Computed values

formula, symmetry, case, method, remark, result
LaYMn4Si4, P4/mmm, "point defect Si_Mn[0], 30-atom supercell, referenced to the pure elements", DFT-HSE06, doubtful: it includes the strain energy of another functional's geometry, formation energy 0.0 eV
Na2HgSnSe4 (100), I-4, 10.1 Å slab, DFT-HSE06, -, calculated band gap 2.5 eV